Simulation summary

## Cu (Fm-3m, cubic), interstitial boron atom paired with a substitutional phosphorus atom on the copper site, supercell size: 108 sites
PBEsol on rescaled r²SCAN geometries results
remark: not checked against measurements; the lone B has another site of nearly the same energy; only an order of magnitude, with no vibrational entropy
base-10 logarithm of the mass-action constant for pair formation at 100 °C (dilute solution, concentrations per host atom): 6.2
base-10 logarithm of the mass-action constant for pair formation at 400 °C (dilute solution, concentrations per host atom): 3.8

## CuAl2 (I4/mcm, tetragonal), C_i-N_i defect pair, theta-phase crystal structure, 96 atomic sites per supercell
r2SCAN meta-GGA results
remark: not checked against measurements; only an order of magnitude, with no vibrational entropy
base-10 logarithm of the mass-action constant for pair formation at 100 °C (dilute solution, concentrations per host atom): 4.8
base-10 logarithm of the mass-action constant for pair formation at 400 °C (dilute solution, concentrations per host atom): 3.1

## Al (Fm-3m, cubic), Ru_Al + O_i defect complex, supercell size: 108 sites
r2SCAN meta-GGA results
remark: not checked against measurements; may not be converged with the k-mesh; only an order of magnitude, with no vibrational entropy
base-10 logarithm of the mass-action constant for pair formation at 100 °C (dilute solution, concentrations per host atom): 2.0
base-10 logarithm of the mass-action constant for pair formation at 400 °C (dilute solution, concentrations per host atom): 1.7